Computed values

crystal, system, theory, remark, result
polar orthorhombic (Pca21) ZrO₂ with Sr on 3.12% of the cation sites and Ta on 6.25% of the cation sites, "zero stress, single Zr₂₉Ta₂SrO₆₄ SQS, homogeneous polarization switching via the tetragonal phase", r²SCAN+rVV10, -, transition-state volume per cation 34.17 Å3; calculated bandgap (at the transition state) 4.3 eV
polar o-HfO₂ with 6.25% of the cations replaced by Ag and 4.69% of the O sites left vacant as compensation, "σ = 0, single SQS configuration, Hf₃₀Ag₂O₆₁", r²SCAN+rVV10, -, "cell volume per cation 33.32 Å3; average anion off-centering along the polar direction, relative to the fluorite sites 0.239 angstrom"
"polar orthorhombic (Pca21) HfO₂ with La on 6.25% of the cation sites and compensating vacancies on 1.56% of the O sites, with the dopants filling adjacent cation planes in turn, normal to the polar phase's b axis", "relaxed lattice, Hf₃₀La₂O₆₃ simulation cell", r²SCAN+rVV10, -, "cell volume per cation 33.78 Å3; average anion off-centering along the polar direction, relative to the fluorite sites 0.277 angstrom"
"Pbcn-phase HfO₂ with Si and Sn substituting 3.12% and 3.12% of the cations, respectively", "σ = 0, single SQS configuration, Hf₃₀SiSnO₆₄", r²SCAN+rVV10, -, cell volume per cation 35.86 Å3
Mg-Zr co-doped wurtzite AlN with 16.7% Mg and 16.7% Zr on the cation sites, "Al₃₂Mg₈Zr₈N₄₈ SQS (one configuration), (0001) film strained biaxially by -3%, homogeneous +P to -P or reverse switching through the layered hexagonal structure", r²SCAN+rVV10, -, transition-state volume per cation 20.38 Å3; lattice parameter ratio c/a of the transition-state structure 1.512; calculated bandgap (at the transition state) 1.4 eV
"wz-Al₀.₇₅Sc₀.₂₅N with Zr and compensating vacancies on 6.25% and 2.08% of the cation lattice sites, respectively", "Al₃₂Sc₁₂Zr₃N₄₈ SQS (one configuration), (0001) film strained biaxially by -1%, homogeneous +P to -P or reverse switching through the layered hexagonal structure", r²SCAN+rVV10, -, transition-state volume per cation 20.77 Å3; lattice parameter ratio c/a of the transition-state structure 1.406; calculated bandgap (at the transition state) 1.9 eV
polar orthorhombic (Pca21) HfO₂ with Ca on 3.12% of the cation sites and Ta on 6.25% of the cation sites, "zero external stress, single Hf₂₉Ta₂CaO₆₄ SQS cell, lowest-lying free (unconstrained) switching path found, 32-f.u. cell", r²SCAN+rVV10, -, transition-state volume per cation 32.88 Å3; calculated bandgap (at the transition state) 4.3 eV
Mg-Zr co-doped wurtzite AlN with 8.33% Mg and 8.33% Zr on the cation sites, "(0001)-oriented film at -2% biaxial strain, single Al₄₀Mg₄Zr₄N₄₈ special quasirandom structure, lowest unconstrained polarization-switching path found for 48 formula units", r²SCAN+rVV10, -, transition-state volume per cation 21.67 Å3; lattice parameter ratio c/a of the transition-state structure 1.663; calculated bandgap (at the transition state) 2.6 eV
layered hexagonal (held flat) Al0.75Sc0.25N with C on 4.17% of the anion sites and O on 4.17% of the anion sites, "σ = 0, single SQS configuration, Al₃₆Sc₁₂C₂N₄₄O₂", r²SCAN+rVV10, -, cell volume per cation 21.33 Å3; lattice parameter ratio c/a 1.270
polar orthorhombic (Pca21) ZrO2 with Ga on 6.25% of the cation sites and compensating vacancies on 1.56% of the O sites, "(111) film at 0% biaxial strain, one quasi-random Zr30Ga2O63 cell, uniform polarization reversal with oxygen crossing the cation planes, through Pbcm", r²SCAN+rVV10, -, transition-state volume per cation 33.10 Å3; calculated bandgap (at the transition state) 3.8 eV
polar orthorhombic (Pca21) HfO₂ with C on 3.12% of the anion sites and compensating vacancies on 3.12% of the O sites, "relaxed lattice, Hf₃₂C₂O₆₀ simulation cell", r²SCAN+rVV10, -, "cell volume per cation 33.07 Å3; average anion off-centering along the polar direction, relative to the fluorite sites 0.281 angstrom"
Li-Nb co-doped wurtzite GaN with 4.17% Li and 4.17% Nb on the cation sites, "zero external stress, single Ga₄₄Li₂Nb₂N₄₈ SQS cell, lowest-lying free (unconstrained) switching path found, 48-f.u. cell", r²SCAN+rVV10, -, transition-state volume per cation 23.38 Å3; lattice parameter ratio c/a of the transition-state structure 1.637; calculated bandgap (at the transition state) 1.9 eV
monoclinic (P21/c) ZrO2 with Al on 12.5% of the cation sites and compensating vacancies on 3.12% of the O sites, "clamped to the polar phase's (001) plane at -2% biaxial strain, in its own lowest orientation, one quasi-random Zr28Al4O62 cell", r²SCAN+rVV10, -, "cell volume per cation 33.26 Å3; σin-plane, mean (+ tensile, − compressive) -5.2 GPa"
wurtzite AlN with Mg on 16.7% of the cation sites and Hf on 16.7% of the cation sites, "(0001) film at +3% biaxial strain, one quasi-random Al32Mg8Hf8N48 cell, uniform polarization reversal through the layered hexagonal structure", r²SCAN+rVV10, -, transition-state volume per cation 21.04 Å3; lattice parameter ratio c/a of the transition-state structure 1.312; calculated bandgap (at the transition state) 1.3 eV
Zn-Si co-doped wurtzite AlN with 16.7% Zn and 16.7% Si on the cation sites, "(0001)-oriented film at +3% biaxial strain, single Al₃₂Zn₈Si₈N₄₈ special quasirandom structure, lowest unconstrained polarization-switching path found for 48 formula units", r²SCAN+rVV10, -, transition-state volume per cation 21.80 Å3; lattice parameter ratio c/a of the transition-state structure 1.550; calculated bandgap (at the transition state) 2.6 eV
polar orthorhombic (Pca21) Hf₀.₅Zr₀.₅O₂ with Mg on 6.25% of the cation sites and W on 6.25% of the cation sites, "stress-free, one Hf₁₄Zr₁₄Mg₂W₂O₆₄ SQS, homogeneous ferroelectric reversal, oxygen shifting across the cation planes via the Pbcm phase", r²SCAN+rVV10, -, transition-state volume per cation 32.44 Å3; calculated bandgap (at the transition state) 2.8 eV
"layered hexagonal ZnO, held flat, with La substituted on 12.5% of cation sites and 6.25% of cation sites left vacant for charge compensation", "σ = 0, single SQS configuration, Zn₃₉La₆O₄₈", r²SCAN+rVV10, -, cell volume per cation 23.89 Å3; lattice parameter ratio c/a 1.342
Mg-Si co-doped wurtzite AlN with 16.7% Mg and 16.7% Si on the cation sites, "(0001)-oriented film at +3% biaxial strain, single Al₃₂Mg₈Si₈N₄₈ special quasirandom structure, lowest unconstrained polarization-switching path found for 48 formula units", r²SCAN+rVV10, -, transition-state volume per cation 21.87 Å3; lattice parameter ratio c/a of the transition-state structure 1.527; calculated bandgap (at the transition state) 3.2 eV
Na-In co-doped wurtzite ZnO with 8.33% Na and 8.33% In on the cation sites, "zero external stress, single Zn₄₀Na₄In₄O₄₈ SQS cell, lowest-lying free (unconstrained) switching path found, 48-f.u. cell", r²SCAN+rVV10, -, transition-state volume per cation 24.74 Å3; lattice parameter ratio c/a of the transition-state structure 1.551; calculated bandgap (at the transition state) 0.9 eV
antipolar orthorhombic (Pbca) Hf0.5Zr0.5O2 with Sc on 12.5% of the cation sites and Mo on 6.25% of the cation sites, "stress-free, one quasi-random Hf13Zr13Sc4Mo2O64 cell", r²SCAN+rVV10, -, cell volume per cation 32.97 Å3
Pca2₁ ZrO₂, "(011) film, +2% biaxial strain, homogeneous switching via the tetragonal phase", r²SCAN+rVV10, -, transition-state volume per cation 34.83 Å3; calculated bandgap (at the transition state) 4.7 eV
Mg-Zr co-doped wurtzite Al₀.₇₅Sc₀.₂₅N with 8.33% Mg and 8.33% Zr on the cation sites, "zero external stress, single Al₂₈Sc₁₂Zr₄Mg₄N₄₈ SQS cell, lowest-lying free (unconstrained) switching path found, 48-f.u. cell", r²SCAN+rVV10, -, transition-state volume per cation 22.57 Å3; lattice parameter ratio c/a of the transition-state structure 1.280; calculated bandgap (at the transition state) 1.8 eV
polar orthorhombic (Pca21) ZrO₂ with Ge on 6.25% of the cation sites and Sn on 6.25% of the cation sites, "σ = 0, single SQS configuration, Zr₂₈Ge₂Sn₂O₆₄", r²SCAN+rVV10, -, "cell volume per cation 33.96 Å3; average anion off-centering along the polar direction, relative to the fluorite sites 0.205 angstrom"
polar orthorhombic (Pca21) ZrO2 with Zn on 6.25% of the cation sites and W on 6.25% of the cation sites, "stress-free, one quasi-random Zr28Zn2W2O64 cell, uniform polarization reversal with oxygen crossing the cation planes, through Pbcm", r²SCAN+rVV10, -, transition-state volume per cation 32.80 Å3; calculated bandgap (at the transition state) 2.9 eV
zinc blende AlN with Be on 25% of the cation sites and Ti on 25% of the cation sites, "stress-free, one quasi-random Al24Be12Ti12N48 cell", r²SCAN+rVV10, -, cell volume per cation 20.42 Å3
B3-type BeO with Zn at 4.17% cation-site occupancy, "σ = 0, single SQS configuration, Be₄₆Zn₂O₄₈", r²SCAN+rVV10, -, cell volume per cation 13.98 Å3
polar o-ZrO₂ with 12.5% of the cations replaced by Y and 3.12% of the O sites left vacant as compensation, "in-plane lattice fixed to the polar phase's (001) plane at 0% biaxial strain, most stable orientation of this phase, one Zr₂₈Y₄O₆₂ special quasirandom structure", r²SCAN+rVV10, -, "cell volume per cation 34.72 Å3; σin-plane, mean (+ tensile, − compressive) 0.0 GPa"
Sr-Ti co-doped wurtzite AlN with 12.5% Sr and 12.5% Ti on the cation sites, "zero external stress, single Al₃₆Sr₆Ti₆N₄₈ SQS cell, lowest-lying free (unconstrained) switching path found, 48-f.u. cell", r²SCAN+rVV10, -, transition-state volume per cation 23.54 Å3; lattice parameter ratio c/a of the transition-state structure 1.599; calculated bandgap (at the transition state) 1.8 eV
polar o-Hf₀.₅Zr₀.₅O₂ with 6.25% of the cations replaced by Ba and 3.12% of the O sites left vacant as compensation, "biaxially strained (+2%) (001) film, single Hf₁₅Zr₁₅Ba₂O₆₂ SQS, coherent polarization reversal, O-crossing path through Pbcm (cation planes traversed)", r²SCAN+rVV10, -, transition-state volume per cation 34.32 Å3; calculated bandgap (at the transition state) 3.9 eV
polar o-phase (Pca21) Hf₀.₅Zr₀.₅O₂ containing uncompensated O vacancies at a site concentration of 1.56%, "(111) thin film, in-plane biaxial strain 0%, one Hf₁₆Zr₁₆O₆₃ quasirandom supercell, homogeneous ferroelectric switching along the polar/spacer layer-exchange path", r²SCAN+rVV10, -, transition-state volume per cation 33.50 Å3; calculated bandgap (at the transition state) 1.7 eV
Li-Y co-doped wurtzite ZnO with 8.33% Li and 8.33% Y on the cation sites, "σ = 0, single SQS configuration, Zn₄₀Li₄Y₄O₄₈", r²SCAN+rVV10, -, cell volume per cation 23.97 Å3; lattice parameter ratio c/a 1.567; internal parameter u averaged over the cell 0.3903
polar orthorhombic (Pca21) HfO₂ with Sc on 12.5% of the cation sites and Mo on 6.25% of the cation sites, "zero stress, single Hf₂₆Sc₄Mo₂O₆₄ SQS, homogeneous polarization switching via the tetragonal phase", r²SCAN+rVV10, the tetragonal structure is distorted, transition-state volume per cation 33.31 Å3; calculated bandgap (at the transition state) 2.3 eV